Simulation summary

RPBE//rev-vdW-DF2 gives CCO adsorbed on Al/Cu-terminated η2-CuAl(001) (axes b < c < a) (remark: the same calculation in rev-vdW-DF2 missed its lab check) a formation energy taking CH$_{4}$(g), H$_{2}$O(g) and H$_{2}$(g) as reference states of 3.83 eV.
DFT-HSE06 gives a $\mathrm{Ag_{Si}}$ center in zinc-blende SiGe (chemically ordered alloy, total spin moment of 2 μ_B in the -1 charge state and 1 μ_B in the -2 charge state) (remark: the spin is unsure; such barriers missed their lab check, and real ones can be far lower) an E$_{b}$ (Marcus), electron capture, q = -1 of 0.03 eV and a Marcus-theory energy barrier to hole capture, initial charge -2 of 1.39 eV.